PBEsol run on cubic Rh (rhodium) in Fm-3m, #225, [001] step on the (110) surface, obtained from the unreconstructed stepped (430) surface with single-layer steps and 9.3 Å terraces (remark: the same calculation in r2SCAN+rVV10 missed its lab check; not converged with the slab's thickness or the k-mesh) finished: step formation energy per period = 289 meV, step formation energy per length = 76.5 meV/Å
PBEsol run on NiSi2 (nickel disilicide), loosely packed step along the [11-2] direction on the (111) facet, C1 (fluorite), unreconstructed, vicinal plane: (597), terrace: 13.3 Å wide with a complete Si-Ni-Si top layer, step: one layer high and stoichiometric, edge: most stable in PBEsol at the centre of the chemical potential window, lowest coordination number: 5 (silicon) (remark: the same calculation in r2SCAN+rVV10 missed its lab check) finished: step formation energy per period = 1109 meV, step formation energy per length = 168.0 meV/Å